DFT results

DFT (r2SCAN) gives tetragonal Nb5Ge3 a mean Bader atomic volume of niobium of 15.6 Å³ and a mean Bader atomic volume of germanium of 18.5 Å³.
DFT (r2SCAN) predicts that Al1 Pd8 Sn2 (space group Immm) has a mean Bader atomic volume of palladium of 17.5 Å³, a mean Bader atomic volume of aluminum of 7.5 Å³ and a mean Bader atomic volume of tin of 15.6 Å³.
DFT (r2SCAN) gives Cu8Ge3 (space group C2/m) a mean Bader atomic volume of copper of 11.6 Å³ and a mean Bader atomic volume of germanium of 15.1 Å³.
DFT (r2SCAN) gives Cu3GaCr8Se16 (space group R3m) a mean Bader atomic volume of copper of 15.1 Å³, a mean Bader atomic volume of gallium of 15.0 Å³, a mean Bader atomic volume of chromium of 10.6 Å³ and a mean Bader atomic volume of selenium of 26.4 Å³.
DFT (r2SCAN) predicts that Al4 Ba1 La1 (space group F-43m) has a mean Bader atomic volume of barium of 25.2 Å³, a mean Bader atomic volume of lanthanum of 24.6 Å³ and a mean Bader atomic volume of aluminum of 23.1 Å³.
DFT (r2SCAN) gives Ba2LuCmO6 (space group Fm-3m) a mean Bader atomic volume of barium of 24.0 Å³, a mean Bader atomic volume of lutetium of 11.2 Å³, a mean Bader volume per curium atom of 14.1 Å³ and a mean Bader atomic volume of oxygen of 14.5 Å³.
r²SCAN+U predicts that Ca1 O4 Ti2 (space group Cmcm) has a mean Bader atomic volume of calcium of 10.8 Å³, a mean Bader atomic volume of titanium of 8.2 Å³ and a mean Bader atomic volume of oxygen of 12.6 Å³.
DFT (r2SCAN) gives Y3Ni2Au (space group P4/mmm) a mean Bader atomic volume of yttrium of 15.7 Å³, a mean Bader atomic volume of nickel of 23.4 Å³ and a mean Bader atomic volume of gold of 28.8 Å³.
r²SCAN+rVV10 gives Br6 H1 Pd1 Rb2 (space group C2/m) a mean Bader atomic volume of rubidium of 28.6 Å³, a mean Bader atomic volume of palladium of 15.4 Å³, a mean Bader atomic volume of hydrogen of 3.7 Å³ and a mean Bader atomic volume of bromine of 34.2 Å³.
r²SCAN+U predicts that Co1 Fe1 O6 Sr2 (space group I4/mmm) has a mean Bader atomic volume of strontium of 15.1 Å³, a mean Bader atomic volume of cobalt of 7.0 Å³, a mean Bader atomic volume of iron of 6.6 Å³ and a mean Bader atomic volume of oxygen of 11.7 Å³.
DFT (r2SCAN) gives NiScS2 (space group P3m1) a mean Bader atomic volume of nickel of 12.3 Å³, a mean Bader atomic volume of scandium of 10.1 Å³ and a mean Bader atomic volume of sulfur of 23.2 Å³.
r²SCAN+rVV10 predicts that C32H28Co3N6O10 (space group P-1) has a mean Bader atomic volume of nitrogen of 13.6 Å³, a mean Bader atomic volume of hydrogen of 5.9 Å³, a mean Bader atomic volume of cobalt of 10.5 Å³, a mean Bader atomic volume of carbon of 9.5 Å³ and a mean Bader atomic volume of oxygen of 16.1 Å³.